Within r²SCAN+rVV10, a (001)-oriented NaLaCO₄ surface [Pnma, #62] is found to have an ionization energy (IE) calculated with a semilocal XC functional of 5.16 eV and an E_vac − E_CBM (semilocal DFT) of 0.44 eV.
Within r²SCAN+rVV10, the (0001) surface of LuAl2Te2S2 [R-3m] (remark: about 2.3 eV less on a face of like energy) is found to have an ionization energy (IE) calculated with a semilocal XC functional of 7.38 eV and an E_vac − E_CBM (semilocal DFT) of 5.57 eV.
a (0001)-oriented Mg₄Sb₂O₉ surface [P-3c1, #165] (atoms: as cut) was studied in DFT (r2SCAN), where its ionization energy (IE) calculated with a semilocal XC functional equals 3.16 eV and its E_vac − E_CBM (semilocal DFT) equals -0.57 eV.
The (100) surface of BaSrSi2N4 [Pbcm] was studied in r²SCAN+rVV10, where its ionization energy (IE) calculated with a semilocal XC functional equals 1.24 eV and its E_vac − E_CBM (semilocal DFT) equals -1.99 eV.